First-principles data

Crystal	Space group	System	Method	Remark	Result
Σ5 (001) twist grain boundary in bcc Mo	-	-	LAK + Landauer transport	the same calculation in r2SCAN missed its lab check	specific resistance 1.19 fΩ m²; mean electron reflection probability 58.6 %; Landauer conductance per area 0.4942 ×10¹⁵ S/m²
Ru(0001), with a full layer of H in fcc hollows	-	C atom (in CH3O; bonded to 3 H and O) of reacted HCHO (turned into CH3O (with H from the slab, on Ru)), coverage 0.99 per nm²	RPBE ΔSCF on r²SCAN+rVV10 geometries	other products may be lower	core-level C 1s binding energy (from the Fermi level, calibrated to one measured line) 285.99 eV
ZrSiO4	I41/amd	vacancy of Si, charge -3, spin 1/2, about Cs symmetry, nucleus: Zr with 8 O at 2.06 to 2.27 Å, 2.06 Å from the atom with the most spin	PBEsol on HSE06 geometries	this charge is never the stable one	net spin on the atom (in its Voronoi cell) -0.004 electrons
AbA-BcB-CaC-stacked WSe2/MoSe2/WSe2 heterotrilayer (bottom layer first)	-	sites labeled bottom to top, uppercase for anions and lowercase for cations, strained to the same lattice parameter	optB86b-vdW	not checked against measurements	valence band maximum relative to the vacuum above -5.204 eV; conduction band minimum relative to the vacuum above -4.093 eV
the gas-phase dissociative ionization e⁻ + [LiF]2 → LiF⁺ + LiF + 2 e⁻	-	-	B2GP-PLYP-D3(BJ)//ωB97X-D3(BJ)	not checked against measurements	thermochemical threshold energy at 0 K 13.62 eV
amorphous In2O3	-	In atom (with a share of the trapped electrons; neighbours O at 2.07, 2.13, 2.14 and 2.40 Å; nearest metal In at 2.85 Å; 2.9 Å from the defect) at interstitial H (charge -1; as a hydroxyl; nearest metals In at 2.7 Å, In at 2.8 Å, In at 2.9 Å, In at 3.0 Å and In at 3.1 Å)	HSE06 on r²SCAN geometries	such values missed their lab check, which had only other elements; a learned potential made the glass; it may ionize in a larger cell; metals trap two of the electrons, and in HSE06 such forms are almost never as stable as charge +1	quadrupole coupling C_Q of ¹¹⁵In 359 MHz; field-gradient asymmetry η 0.34
Al/Al via interface, fcc (111) on both sides, with 8 C atoms/nm² at the interface	-	stacking from bottom to top, close-packed rows parallel, leads aligned	r²SCAN + Landauer transport	this method missed its lab check on sharp joins of pure metals; an idealized interface	specific resistance 0.605 fΩ m²; mean electron reflection probability 45.9 %; Landauer conductance per area 0.7581 ×10¹⁵ S/m²
a-InGaZnO (In:Ga:Zn = 2:1:3)	-	Zn atom (bonded to 5 O; 3.90 Å from the defect) at interstitial H (charge -1; as H on metal; nearest metals Zn at 1.6 Å, Zn at 1.7 Å, In at 2.9 Å, In at 3.1 Å and Zn at 3.3 Å)	HSE06 on r²SCAN geometries	such values missed their lab check; a learned potential made the glass; usually not the lowest form at this charge	quadrupole coupling C_Q of ⁶⁷Zn 19.8 MHz